{"formula": "amorphous SiO2 with 4.1 OH per nm²", "case": "surface O atom (bonded to Si, and to Si of the adsorbate; 0.4 Å below the adsorbate-free surface's top heavy atom) beside the adsorbed product of the step O-H* + SiMe2(NMe2)2 → O-SiMe(NMe2)2* + CH4, coverage 0.69 per nm²", "xc": "HSE06 ΔSCF on r2SCAN+rVV10 geometries", "remark": "its lab check passed, but had no case like this; one small patch, and a learned potential made the glass; the surface is metastable, as it has a lower form; the product may have lower forms", "E_B(O 1s) (adsorbate-free surface E_vac = 0, calibrated to one experimental line) [eV]": 537.70, "binding energy offset of the oxygen 1s photoemission peak from the substrate's own peak [eV]": -0.47}